crystal & symmetry & functional & V/N [Å3/atom] \\
\hline
BaPd$_{2}$Zn$_{2}$ & I4/mmm, no. 139 & DFT (r2SCAN) & 21.2 \\
ThTeSe & P-62m, no. 189 & r2SCAN+rVV10 & 27.9 \\